Computed values

WHfSe4 (space group P-6m2) by optB88-vdW -> bulk modulus K 44 GPa
MgCoO2 (space group R-3m) by MACE-MPA-0 (machine-learned potential) -> bulk modulus K 154 GPa
Fe2CoCu (space group Pmmm) by EAM (force field) -> bulk modulus K 132 GPa
TaNbO4 (space group P-42_1m) by MACE-MPA-0 (machine-learned potential) -> bulk modulus K 249 GPa
Co4GeSi3 (space group P2_1) by SevenNet-l3i5 (machine-learned potential) -> bulk modulus K 187 GPa
InAl4 (space group R-3m) by PET-OMat-S (machine-learned potential) -> bulk modulus K 57 GPa
bcc vanadium by MACE-MPA-0 (machine-learned potential) -> bulk modulus K 185 GPa [experiment: bulk modulus 158 GPa]
Ni2Pd (space group P-3m1) by SevenNet-l3i5 (machine-learned potential) -> bulk modulus K 174 GPa